Calculated properties

Compound	Symmetry	System	Method	Remark	Smallest-magnitude principal value of the ¹⁷O hyperfine tensor [MHz]	¹⁷O principal hyperfine coupling constant (middle by magnitude) [MHz]	Largest-magnitude principal value of the ¹⁷O hyperfine tensor [MHz]	A_iso^core(¹⁷O) [MHz]
theta-Al₂O₃	-	nitrogen on the oxygen site, charge 0, spin 1/2, on the O site with 3 Al at a mean 1.79 Å, about Cs symmetry, nucleus: O with 3 Al at 1.75 to 1.88 Å, 2.76 Å from the atom with the most spin, mean of 2 alike	HSE06 hybrid DFT	-	0.56	0.60	-6.36	1.60
α-quartz SiO2	P3221	F on O's site next to Sn on Si's site, charge 0, spin 1/2, about C1 symmetry, nucleus: O with 2 Si at 1.62 to 1.63 Å, 2.75 Å from the atom with the most spin	HSE06 hybrid DFT	-	-64.9	-65.1	-93.6	6.51
ZnO	-	copper on the zinc site, charge 0, spin 1/2, about Cs symmetry, nucleus: O with 1 Cu at 1.89 Å and 3 Zn at 1.99 Å, 1.89 Å from the atom with the most spin	HSE06 hybrid DFT	its structure isn't quite that of the measured centre	-24.8	-24.8	-77.2	13.8
monoclinic HfO2	P21/c	Ru on Hf's site, charge +2, spin 1, about C1 symmetry, nucleus: O with 1 Ru at 2.02 Å and 3 Hf at 2.19 to 2.31 Å, 2.02 Å from the atom with the most spin	HSE06 hybrid DFT	-	-3.43	6.03	-11.4	2.54